Calculated properties

When MgSiTe₄Tl₂ (space group #121) is calculated with PET-OMAD-S (machine-learned potential) (remark: without LO-TO splitting), the highest Γ-point phonon frequency is 329 cm-1.

When Au₂CsP (space group #63) is calculated with r2SCAN, the hole conductivity effective mass (directional harmonic mean) is 0.587 m₀.